DFT results

With HSEsol, we obtain for VMoSTe3 in P3m1 a largest local magnetic moment (spin contribution) of 1.410 μB. With PBE+U, we obtain for AgNiVF6 in P321 a largest local magnetic moment (spin contribution) of 1.920 μB.